Calculated properties

Compound  Case  Functional  Remark  Smallest bond length d(O–Hf) [angstrom]  Longest O–Hf bond [angstrom]  d(O–Zr_ads) [angstrom]
hydroxylated monoclinic HfO2(-111), with 2.3 terminal OH and 2.3 bridging OH per nm²  surface O atom (bonded to 3 Hf, and to Zr of the adsorbate; 1.2 Å below the adsorbate-free surface's top heavy atom) beside the adsorbed product of the step O-Zr(C5H5)(NMe2)2* + H2O → O-Zr(C5H5)(NMe2)(OH)* + HNMe2 (earlier: ZrCp(NMe2)3 binds at O-H and loses NMe2 as HNMe2), coverage 0.76 per nm²  r²SCAN+rVV10  the product may have lower forms  2.18  2.28  2.20